Simulation summary

V₂GaC MAX phase (uniaxial strain ε = +1.2% along [112̄0]) was studied in DFT-PBEsol (remark: without LO-TO splitting), where its top optical phonon equals 727 cm⁻¹. Within BLYP, TiCo₂Si [Fm3̄m, no. 225] (remark: without LO-TO splitting) is found to have a top optical phonon of 280 cm⁻¹.